[SevenNet-0+D3(BJ) (machine-learned potential)] tetragonal CsRbCa2AsSb (space group P4mm, tetragonal): enthalpy of mixing ΔH_mix from the P4mm end members Cs2Ca2AsSb and Rb2Ca2AsSb = 4.139 meV atom⁻¹